Calculated properties

r²SCAN+rVV10 gives the reaction C=C + HBr → C(Br)-CH of one molecule with one C=C bond in amorphous hydrogenated carbon (a-C:H) containing 36 at.% hydrogen (C96H54 model) (at one 1.34 Å bond picked as typical, with the attacked C bonded to 1 H and 2 C, and the double bond's other C to 3 C at angles of 114° and 123° to the bond, with the molecule beside it, before it reacts) (remark: the glass is a bond-switching model; other bonds change too; the molecule is no longer intact at the start) a distance from the attacked C to the double bond's other C of 1.51 Å, a distance from the attacked C to the molecule's Br of 3.96 Å, a distance from the molecule's Br to the transferred H of 2.29 Å and a distance from the double bond's other C to the transferred H of 1.10 Å.